First-principles data

At the PW91 level, HfTi3Si4 [Pm] shows a volume per atom of 15.6 Å^3/atom. At the PET-OMat-S+D3(BJ) (machine-learned potential) level, Ga4SeS3 [P-3m1] (ordering with P-3m1 symmetry, 17% of pairs unlike) shows a bulk modulus B of 35 GPa.